Calculated properties

With DFT (PBEsol), we obtain for trigonal Hg3CdS2Se2 [P3m1] a ΔE_f of -0.3 eV atom⁻¹.